DFT results

formula	space group	case	lab value	method	remark	result
lithium orthotitanate	Cmcm	+6.75% shear, axes [001] and [010]	-	rigid-ion Morse (force field)	-	energy relative to the unstrained structure 5.993 meV/atom; stress in shear 2.813 GPa
ordered WS<sub>0.5</sub>Se<sub>1.5</sub>	-	2D form, +0.5% in-plane biaxial strain	-	SCAN	-	energy relative to the unstrained structure 0.767 meV/atom; average in-plane stress (tensile positive) 0.855 N/m
InGaPSb	P3m1	+0.8% isotropic strain within the (0001) plane	-	PBE	-	density of electronic states g(E) within roughly 0.2 eV on either side of the Fermi level 0.161 states/eV per atom; mean Fermi velocity ⟨v<sub>F</sub>⟩ 3.389 10⁵ m/s; energy relative to the unstrained structure 1.000 meV/atom; half-trace of the in-plane stress tensor (compression negative) 0.738 GPa
Ca<sub>2</sub>Mn<sub>2</sub>N	P4/mmm	+0.5% isotropic strain within the (001) plane	-	PBE	-	V/N 19 Å³ per atom
selenium	Pmma	-	Se (P3121): bulk modulus 9.097 GPa	PBEsol	-	bulk modulus K 50 GPa
ordered MoS<sub>1.25</sub>Se<sub>0.75</sub>	Pm	Pm-type order, 25% pairs of dissimilar atoms	-	GFN1-xTB (tight binding)	doubtful: it relaxed to a cell whose proportions differ from the given one's by over 8%	total energy minus that of the Pm configuration in which 50% of pairs are unlike 17.43 meV/atom
Bi2RuAlO6	Pmm2	-	-	PBE	-	net magnetic moment μ 0.1 μB/atom
Li2ScBiS4	C2/m	-	-	PBE	-	formation energy -1.3 eV/atom
NbWC	P3m1	-	-	PBE	-	V/N 13 Å³ per atom
niobium phosphide	P6<sub>3</sub>/mmc	initial structure: wurtzite	-	LDA	-	formation energy -0.6 eV/atom
AuIn	P4/mmm	-	-	r²SCAN	-	density of electronic states g(E) within roughly 0.2 eV on either side of the Fermi level 0.261 states/eV per atom; mean Fermi velocity ⟨v<sub>F</sub>⟩ 13.52 10⁵ m/s
AgLiTa2S6	Cmmm	at 1.5 GPa	-	r²SCAN	-	maximum first-shell Ta–neighbour separation r<sub>max</sub> 2.429 Å; ΔV/V -1.755 %